Simulation summary

Formula	Case	Functional	Remark	Result
SiF<sub>3</sub>N(CH<sub>3</sub>)<sub>2</sub>* dissociation into N(CH<sub>3</sub>)<sub>2</sub>* and SiF<sub>3</sub>* on the Ni/Si-terminated NiSi(111) surface	-	harmonic transition-state theory on optB88-vdW//rev-vdW-DF2	the same calculation in rev-vdW-DF2 missed its lab check on barriers	log10 of the reactive sticking coefficient at 300 °C -1.6
reaction Si3H8* → SiH3SiH2SiH2* + H* on Si-terminated C54-TiSi2(111) precovered with 3.9 (Cp) per nm²	1.82 nm² cell	harmonic transition-state theory on rev-vdW-DF2	this method missed its lab check on clean surfaces' barriers; the layer has a lower arrangement that the search missed; the barrier may be too high, as the path starts above the reactants' lowest state; the barrier may be too low, as DFT didn't follow the whole path	log₁₀ of the reaction probability per gas-surface collision at 300 °C, without blocking by the layer -15.8
reaction Ru(Me-amd)2(CO)2* → Ru(Me-amd)(CO)2* + Me-amd* on Ru(10-15) precovered with 5.9 NH per nm²	1.69 nm² cell, Me-amd: N,N'-dimethylacetamidinate	harmonic transition-state theory on RPBE//rev-vdW-DF2	the layer rearranges into a higher form than its reference, and a lower one may exist; the search may have missed a lower arrangement of the layer; may be too fast, as any rise to the separated fragments isn't counted	log₁₀ of the reaction probability per gas-surface collision at 300 °C, without blocking by the layer -26.0
surface reaction RhCl3(ads) → RhCl2(ads) + Cl(ads) on Al/Rh-terminated RhAl(110) initially covered with CH3 at 7.9 per nm²	1.01 nm² cell	harmonic transition-state theory on r²SCAN+rVV10//rev-vdW-DF2	the same calculation in rev-vdW-DF2 missed its lab check on clean surfaces' barriers; any barrier to entering the layer is left out; may be too fast, as any rise to the separated fragments isn't counted	log₁₀ of the reaction probability per gas-surface collision at 300 °C, without blocking by the layer 0.0